formula & case & theory & remark & thermodynamic threshold (T = 0 K) [eV] \\
\hline
the gas-phase ion-pair formation e⁻ + Pd(hfac) → Pd⁺ + hfac⁻ + e⁻ & hfac: hexafluoroacetylacetonato & PBE0-D3(BJ)//ωB97X-D3(BJ) & not checked against measurements & 7.32 \\
gas-phase dissociative ionization e⁻ + ZnMe(CH2SiMe3) → ZnMe + CH2SiMe3⁺ (rearranged) + 2 e⁻ & - & PBE0-D3(BJ)//ωB97X-D3(BJ) & not checked against measurements & 9.47 \\
gas-phase dissociative electron attachment e⁻ + V(OMe) → V⁻ + OCH3 & - & ωB97M-V//ωB97X-D3(BJ) & not checked against measurements & 3.25 \\
gas-phase dissociative ionization e⁻ + SbH2(NHMe) → SbH(NHMe) + H⁺ + 2 e⁻ & - & r2SCAN-D4//ωB97X-D3(BJ) & not checked against measurements & 16.20 \\